Calculated properties

At the PET-OMat-S (machine-learned potential) level, SnGe4S2Se3 [R3m] shows a ΔHf of -0.3 eV atom⁻¹.

According to GGA-PBEsol, K2TlAsCl6 [R3] has a ΔHf of -1.3 eV atom⁻¹.

At the r2SCAN+D3(BJ) level, RbLiTeCl6 [P312] shows a ΔHf of -1.4 eV atom⁻¹.

According to r²SCAN, ordered CuGaTe0.5S1.5 [No. 5] has a ΔHf of -0.6 eV atom⁻¹.

At the GGA-PBEsol level, SrMg2PAs [No. 156] shows a ΔHf of -1.0 eV atom⁻¹.

At the rVV10 level, ZrSeS [Cm] shows a ΔHf of -1.5 eV atom⁻¹.

According to r²SCAN, BaMgGe (barium magnesium germanide) [No. 129] has a ΔHf of -0.6 eV atom⁻¹.

According to HSE, intermetallic NiCu3 [No. 139] (remark: doubtful: it includes the strain energy of another functional's geometry) has a ΔHf of 0.1 eV atom⁻¹.

At the GGA-PBEsol level, Na2YScSe4 (sodium yttrium scandium selenide) [No. 10] shows a ΔHf of -1.6 eV atom⁻¹.

At the PET-OMat-S+D3(BJ) (machine-learned potential) level, HfTi2S6 [R-3] shows a ΔHf of -1.5 eV atom⁻¹.

At the r²SCAN level, intermetallic TiNbMo3 [No. 160] shows a ΔHf of -0.1 eV atom⁻¹.

According to GAM, Li2TlBiO4 (lithium thallium bismuth oxide) [No. 121] (remark: doubtful: it relaxed to a cell whose proportions differ from the given one's by over 8%) has a ΔHf of -1.1 eV atom⁻¹.

According to GGA-PBEsol, TiWInC (titanium tungsten indium carbide) [No. 187] has a ΔHf of -0.4 eV atom⁻¹.

According to PET-OMat-S (machine-learned potential), Pb4AsI5 [No. 12] has a ΔHf of -0.6 eV atom⁻¹.

At the GGA-PBEsol level, Fe6MnPdB4 (iron manganese palladium boride) [No. 38] shows a ΔHf of -0.3 eV atom⁻¹.

According to MACE-MPA-0 (machine-learned potential), Na2TeO4 [No. 139] has a ΔHf of -1.5 eV atom⁻¹. Measurements on Na2TeO4 (phase not stated) find a formation enthalpy of -313 kcal/mol (298 K).

At the optPBE-vdW level, Al2In2N2PAs [Cm] shows a ΔHf of -0.3 eV atom⁻¹.

At the AM05 level, Ta2WNbP4 (tantalum tungsten niobium phosphide) [No. 187] (remark: doubtful: it includes the strain energy of another functional's geometry) shows a ΔHf of -0.9 eV atom⁻¹.

At the OFR2 level, BaLuCu2Ge2 (barium lutetium copper germanide) [No. 164] (remark: doubtful: it includes the strain energy of another functional's geometry) shows a ΔHf of -0.6 eV atom⁻¹.

At the AM05 level, RuNi2Ge3 (ruthenium nickel germanide) [No. 123] (remark: doubtful: it includes the strain energy of another functional's geometry) shows a ΔHf of -0.2 eV atom⁻¹.

According to GGA-PBEsol, Zr2NiP (zirconium nickel phosphide) [No. 38] has a ΔHf of -1.1 eV atom⁻¹.

According to MACE-MPA-0 (machine-learned potential), MgCu2SiSSe3 [Cm] has a ΔHf of -0.6 eV atom⁻¹.

According to GGA-PBEsol, MoFe2ScN (molybdenum iron scandium nitride) [No. 123] (remark: not the ground state) has a ΔHf of -0.3 eV atom⁻¹.

At the PET-MAD-S 1.6 (machine-learned potential) level, ordered BeZnTe0.5Se1.5 [No. 5] shows a ΔHf of -0.8 eV atom⁻¹.